Computed values

According to r²SCAN, an O atom (neighbours Ga at 1.79 Å (which has 3 O), Zn at 1.97 Å (5 O), Zn at 2.00 Å (5 O); 2.6 Å from the defect) at an O vacancy (charge +1; the missing O was bonded to 1 In, 1 Ga and 2 Zn; nearest metals Ga at 1.9 Å, Zn at 2.0 Å, In at 2.5 Å, Zn at 2.6 Å and Zn at 3.3 Å) in amorphous InGaZnO4 (remark: a learned potential made the glass; it may ionize in a larger cell; this form is never the stable one in HSE06) has an integrated s spin density within the atom's PAW sphere of 0.006 electrons and an atomic p spin population (PAW sphere) of 0.054 electrons.